We ran rev-vdW-DF2 on SiHF2(a) → SiHF(a) + F(a) on the Ir(111) facet (remark: this method missed its lab check) and found that its energy barrier for the surface reaction from the adsorbed initial state is 1.26 eV. We ran rev-vdW-DF2 on the reaction CH3OH* → CH2OH* + H* on Ni/Si-terminated NiSi(010) (axes b < a < c) (remark: this method missed its lab check) and found that its energy barrier for the surface reaction from the adsorbed initial state is 1.29 eV and its transition-state energy relative to the gas-phase reactant is 0.43 eV. When HCOO(a) → CO2(a) + H(a) on the Ru(10-11) facet is calculated with RPBE//rev-vdW-DF2, the energy barrier for the surface reaction from the adsorbed initial state is 0.86 eV. We ran r2SCAN+rVV10//rev-vdW-DF2 on the reaction MoO2Br2* → MoO2Br* + Br* on Mo(110) precovered with 5.3 H per nm² (1.12 nm² cell) (remark: the same calculation in rev-vdW-DF2 missed its lab check on clean surfaces' barriers; it may split as it lands) and found that its energy barrier for the surface reaction from the adsorbed initial state is 0.47 eV. When the reaction AlH(iPr-amd)* → AlH* + iPr-amd* on Al/Ni-terminated NiAl(110) (iPr-amd: N,N'-diisopropylacetamidinate) is calculated with RPBE//rev-vdW-DF2 (remark: the saddle has no imaginary mode on a rigid slab), the energy barrier for the surface reaction from the adsorbed initial state is 2.51 eV. When the reaction Cu(hfac)(vtms)* → Cu(vtms)* + hfac* on Al-terminated θ-CuAl2(001) precovered with 5.5 CH3 per nm² (1.83 nm² cell, hfac: hexafluoroacetylacetonate, vtms: vinyltrimethylsilane, SiC5H12) is calculated with rev-vdW-DF2 (remark: this method missed its lab check on clean surfaces' barriers; the surface itself rearranges; the layer rearranges into a higher form than its reference, and a lower one may exist; it may split as it lands), the energy barrier for the surface reaction from the adsorbed initial state is 0.20 eV. We ran optB88-vdW//rev-vdW-DF2 on decomposition of adsorbed CCHCHCO to adsorbed CHCHC and adsorbed CO on the Rh(111) surface (remark: the same calculation in rev-vdW-DF2 missed its lab check) and found that its energy barrier for the surface reaction from the adsorbed initial state is 0.87 eV. When MoNF5* → MoF5* + N* on the Mo/N-terminated β-Mo2N(001) surface is calculated with RPBE//rev-vdW-DF2, the energy barrier for the surface reaction from the adsorbed initial state is 0.80 eV. When the reaction CH3CH* → CH3C* + H* on Al/Sc-terminated Al3Sc(111) is calculated with rev-vdW-DF2 (remark: this method missed its lab check), the energy barrier for the surface reaction from the adsorbed initial state is 1.28 eV. When the dissociation of adsorbed Rh(CH3NC(CH3)NCH2) into adsorbed Rh and adsorbed CH3NC(CH3)NCH2 on Al/Rh-terminated RhAl(110) is calculated with optB88-vdW//rev-vdW-DF2 (remark: the same calculation in rev-vdW-DF2 missed its lab check; an earlier saddle may be higher), the energy barrier for the surface reaction from the adsorbed initial state is 0.33 eV. When the Ti(C2H5)(CH3)Cl2* → Ti(C2H4)(CH3)Cl2* + H* step on the Al-terminated γ-TiAl(110) slab is calculated with RPBE//rev-vdW-DF2 (remark: further bonds break past the saddle), the energy barrier for the surface reaction from the adsorbed initial state is 0.95 eV. We ran r2SCAN+rVV10//rev-vdW-DF2 on the reaction AlH2(Cp)* → AlH2* + (Cp)* on Al-terminated Al3Ti(110) (remark: the same calculation in rev-vdW-DF2 missed its lab check; the saddle is mainly another motion than the bond's breaking) and found that its energy barrier for the surface reaction from the adsorbed initial state is 0.87 eV and its transition-state energy relative to the gas-phase reactant is -1.58 eV. We ran rev-vdW-DF2 on the TiI_ads → Ti_ads + I_ads step on Si-terminated TiSi2(111) with the C54 structure (remark: this method missed its lab check) and found that its energy barrier for the surface reaction from the adsorbed initial state is 0.85 eV. We ran optB88-vdW//rev-vdW-DF2 on SiBrI3(ads) → SiBrI2(ads) + I(ads) on hexagonal MoSi2(10-11) (Si termination) (remark: the same calculation in rev-vdW-DF2 missed its lab check) and found that its energy barrier for the surface reaction from the adsorbed initial state is 0.49 eV and its transition-state energy relative to the gas-phase reactant is -0.37 eV. When the reaction cyclo[CH(SiI)CHCHCHCH]* → (Cp)* + SiI* on Si-terminated NiSi2(111) is calculated with r2SCAN+rVV10//rev-vdW-DF2 (remark: the same calculation in rev-vdW-DF2 missed its lab check), the energy barrier for the surface reaction from the adsorbed initial state is 0.54 eV. We ran optB88-vdW//rev-vdW-DF2 on the reaction SiCl2I2* → SiCl2I* + I* on Co/Si-terminated CoSi(100) (remark: the same calculation in rev-vdW-DF2 missed its lab check; an adsorbed state has a lower form, perhaps behind a barrier) and found that its energy barrier for the surface reaction from the adsorbed initial state is 0.11 eV.